Computed values

DFT-PBEsol predicts that BaPbTi2O6 (I4mm) (+2% biaxial strain in the (110) plane, other dimensions held) (remark: doubtful: it relaxed to a cell whose proportions differ from the given one's by over 8%) has an energy relative to the unstrained cell of 7.659 meV/atom and a mean in-plane stress, positive in tension of 4.436 GPa.